DFT results

* bare W(110) slab, surface W atom (bonded to H and 10 W, and to C of the adsorbate; level with the adsorbate-free surface's top heavy atom) beside intact adsorbed pyridine, coverage 0.88 × 10¹⁴ cm⁻²: PBEsol ΔSCF on r2SCAN+rVV10 geometries (remark: its lab check passed, but had no case like this) core-level W 4f7/2 binding energy (from the Fermi level, calibrated to one measured line) 31.17 eV, core-level W 4f7/2 binding-energy shift (relative to the substrate's own line) -0.22 eV